Compound  Symmetry  Functional  Calculated band-gap energy [eV]
triclinic Ta2Te9  P-1  hybrid DFT (HSE06)  0.83